[r2SCAN+rVV10] C11H10AgN3O3 in P2/c: energy above the hull (EAH) = 367 meV atom⁻¹, E_coh = 4.87 eV per atom, mass density = 2.08 g/cm3
[r2SCAN+U] FrNiAlF₆ in Imma, #74: dNN(Al–F) = 1.80 angstrom, dNN(Ni–F) = 1.98 angstrom, dNN(Fr–F) = 3.04 angstrom
[DFT (r2SCAN)] CuAg₄In in P4/mmm, #123: 3d-projected electron count per Cu site in the occupied bands = 9.8, barycentre of the filled part of the Cu 3d band referenced to the Fermi energy = -2.46 eV, 4d-projected electron count per Ag site in the occupied bands = 9.8, barycentre of the filled part of the Ag 4d band referenced to the Fermi energy = -4.95 eV, 5s-projected electron count per In site in the occupied bands = 1.2, barycentre of the filled part of the In 5s band referenced to the Fermi energy = -5.84 eV
[r2SCAN+rVV10] FrK₂At₃ in P-3m1, #164: energy above the hull (EAH) = 26 meV atom⁻¹, mass density = 5.01 g/cm3, formation energy per atom including spin-orbit coupling = -1.379 eV per atom